Calculated properties

Crystal, Symmetry, System, Method, Result
LaNbO4, I41/amd, on the lattice of LuNbO4, WC, conduction-band effective mass 1.01 mₑ
Zn3Se2Te, I-4m2, -, DFT-HSE06, a 4.141 Å; lattice parameter c 17.49 Å; mass density 5.334 g/cm3; ⟨d_NN⟩ 2.512 Å; distance from selenium to the closest atom in its first coordination shell 2.489 Å; maximum distance from Se to its first-shell neighbors 2.492 Å